Computed values

ruthenium metal (Ru) | WC | average Fermi velocity: 6.861 10⁵ m/s
ZnNiTe2 (space group P-3m1) | DFT (PBEsol) | calculated VBM–CBM gap: 0.0 eV
In2Ga2AlP5 (space group R3m), -2.4% biaxial strain in the (0001) plane | DFT (r2SCAN) (remark: doubtful) | effective mass of electrons: 0.37 m0
hexagonal AgMg4As3 (space group P-6m2) | revPBE | calculated VBM–CBM gap: 0.0 eV